compound & symmetry & case & method & remark & result \\
\hline
LaZn$_{2}$Al$_{2}$(112) slab & No. 139 & - & DFT (r2SCAN) & on (112), with the saddle 0.78 eV below the gas & ΔE‡_diss from CO$_{2}$(g) (r²SCAN) 0.00 eV \\
NiPdSi & P-62m & (11-21) surface & DFT (r2SCAN) & on the NiSi side of (11−21), C nearest to Ni, O to Si & ΔE‡_diss from CO$_{2}$(g) (r²SCAN) 0.353 eV \\
TaW2B4 & Immm & (112) surface & DFT (r2SCAN) & on (112), C next to B, Ta and W, O to Ta & ΔE‡_diss from CO$_{2}$(g) (r²SCAN) 0.144 eV \\
BaPtAs(210) slab & No. 198 & - & DFT (r2SCAN) & on (210), with the saddle 0.07 eV below the gas & ΔE‡_diss from CO$_{2}$(g) (r²SCAN) 0.00 eV \\
Zr$_{2}$GaN(10$\bar{1}$0) slab & No. 194 & - & DFT (r2SCAN) & on (10−10), with the saddle 1.16 eV below the gas & ΔE‡_diss from CO$_{2}$(g) (r²SCAN) 0.00 eV \\
Pr$_{2}$MgIr$_{2}$(001) slab & No. 71 & - & DFT (r2SCAN) & on (001), with the saddle 2.33 eV below the gas & ΔE‡_diss from CO$_{2}$(g) (r²SCAN) 0.00 eV \\
alpha-cobalt metal(0001) slab & No. 194 & - & DFT (r2SCAN) & on (0001) & ΔE‡_diss from CO$_{2}$(g) (r²SCAN) 0.251 eV; r2SCAN E$_{act}$ for CO$_{2}$_ads dissociation 0.32 eV; CO$_{2}$ dissociation TS energy (r2SCAN) 0.25 eV; adsorption energy ΔE$_{ads}$ of CO$_{2}$ dissociated into neighboring fragments, calculated with r2SCAN -0.70 eV \\
C14 Laves phase Mg$_{2}$Cu$_{3}$Si(10$\bar{1}$2) slab & - & - & DFT (r2SCAN) & on (10−12), with the saddle 0.05 eV below the gas & ΔE‡_diss from CO$_{2}$(g) (r²SCAN) 0.00 eV \\